Calculated properties

When CaCl2 (Fm-3m) is calculated with PBE0@PBE, the calculated band gap is 7.2 eV. When CaCl2 (Pnnm) is measured, the band gap is 10.5 eV (single crystal, XPS and quantum yield).
When In₂Ag₃Sn₂ (No. 12) (under +1.5% shear between [100] and [010]) is calculated with DFT-PBE, the mean distance to the nearest neighbour is 2.947 Å, the shortest distance from Ag to its first shell of neighbours is 2.928 Å and the longest distance from Ag to its first shell of neighbours is 2.995 Å.
When InGa₃Al₂P₆ (No. 6) (+0.5% strain applied along the [010] axis) is calculated with DFT-PBE (remark: doubtful), the hole mass (harmonic mean over directions) is 0.273 m_e.
We ran PBE+U on Mg₂CrAs₂O₉ (No. 45) and found that its volume is 15 Å³/atom.
We ran optB88-vdW on AsSbSe2Te (R3m) and found that its hole mass (harmonic mean over directions) is 0.200 m_e.
When BeCd₂HgS₄ (No. 6) is calculated with DFT-PBE, the volume is 23 Å³/atom.
When cubic titanium trialuminide is calculated with DFT-PBE (remark: without LO-TO splitting), the highest zone-center phonon frequency is 343 cm-1.
When WMoSe₂Te₂ (No. 187) (-2.25% (0001) biaxial strain, out-of-plane dimension fixed) is calculated with PBE+D3(BJ), the mean distance to the nearest neighbour is 2.616 Å, the shortest distance from W to its first shell of neighbours is 2.698 Å and the longest distance from W to its first shell of neighbours is 2.698 Å.
We ran DFT-PBE on Ga4AlP5 (I-4) (on the lattice of Ga4AlAs5) and found that its mean electron effective mass is 0.08 m_e.
When HgGaS2Cl (P2/m) is calculated with PBE0@PBE, the calculated smallest direct gap is 2.368 eV.
When Li3CuO3 (P42/mnm) is calculated with LDA+U, the calculated band gap is 1.3 eV. In experiments on Li3CuO3 (phase not stated), the band gap is 0.88 eV (298 K, n-type).
When nantokite (copper(I) chloride) (+1.5% biaxial strain parallel to (110)) is calculated with GW (G0W0@PBE), the calculated band gap is 1.3 eV. When unstrained CuCl (F-43m) is measured, the band gap is 3.4 eV (direct).